Calculated properties

| formula | space group | functional | remark | formation energy [eV atom⁻¹] |
|---|---|---|---|---|
| CoNiSi₄ | R3̄m, No. 166 | r²SCAN+rVV10 | doubtful: it includes the strain energy of another functional's geometry | -0.44 |